DFT results

AgAuY (No. 63) by r2SCAN+rVV10 -> density of states within about 0.2 eV of the Fermi level 0.549 states/eV per atom